Simulation summary

Task: estimate the r2SCAN result for Ag3Te2 (space group P-42_1m).
Answer: density of states within about 0.2 eV of the Fermi level 0.779 states/eV per atom

Task: estimate the HSE06 result for Co substituting for Ni in NiBiTe (space group Pmn21) (1 in 8).
Answer: substitution energy 0.62 eV

Task: estimate the PBEsol result for a (11-20) slab of AcNaPo2 (space group R-3m) (12.0 Å thick film).
Answer: electron affinity 3.11 eV

Task: estimate the r2SCAN result for tellurium incorporated on the phosphorus sublattice (Te_P) (site 2 of 2) in Ga3PAs2 (space group P3m1) (25% Te substitution).
Answer: calculated widest gap near the Fermi level 0.606 eV and calculated gap between filled and empty levels 0.000 eV